DFT results

We ran r2SCAN+rVV10 on rescaled rev-vdW-DF2 geometries on the F-covered Rh(100) surface (θ_F = 5.2 atoms/nm²) (remark: the same calculation in rev-vdW-DF2 missed its lab check on pure metals) and found that its reaction energy per F atom for HF(g) → F* + ½ H2(g), negative if exothermic is -0.37 eV.
When a layer of atomic F on the Ru(0001) surface (5.2 F atoms/nm²) is calculated with r2SCAN+rVV10 on rescaled rev-vdW-DF2 geometries (remark: the same calculation in rev-vdW-DF2 missed its lab check on pure metals), the reaction energy per F atom for HF(g) → F* + ½ H2(g), negative if exothermic is -0.59 eV.
We ran BEEF-vdW on rescaled rev-vdW-DF2 geometries on an atomic F adlayer on the Co/Si-terminated CoSi(100) surface (θ_F = 5.1 atoms/nm²) (remark: the same calculation in rev-vdW-DF2 missed its lab check on pure metals; the clean slab may be magnetic) and found that its reaction energy per F atom for HF(g) → F* + ½ H2(g), negative if exothermic is -1.09 eV.